DFT results

formula & space group & functional & result \\
\hline
ThTl3 & #221 & DFT (r2SCAN) & magnetic moment 0.0 μB/atom \\
F4Li11O9Ta3 & #8 & r2SCAN+rVV10 & density 5.66 g/cm³; energy above competing phases 38 meV/atom \\